Computed values

formula & space group & case & method & ²⁷Al nuclear quadrupole coupling constant (NQCC) [MHz] & net spin within the atom's Voronoi cell [electrons] \\
\hline
wurtzite AlN & P63mc & interstitial N, charge +2, spin 1/2, about C1 symmetry, nucleus: Al with 4 N at 1.82 to 1.93 Å, 1.93 Å from the atom with the most spin & DD-PBE0 on HSE06 geometries & 21.2 & 0.009 \\
corundum (alumina) & - & N_O-C_O complex, charge 0, spin 1/2, about C1 symmetry, nucleus: Al with 5 O at 1.85 to 2.06 Å, 2.38 Å from the atom with the most spin & DD-PBE0 on HSE06 geometries & -6.30 & 0.056 \\
rutile titanium dioxide & P42/mnm, tetragonal & V_O-Al_Ti complex, charge 0, spin 1/2, about C1 symmetry, nucleus: Al with 5 O at 1.76 to 1.95 Å, part of the defect, 2.87 Å from the atom with the most spin & DD-PBE0 on HSE06 geometries & -9.14 & 0.003 \\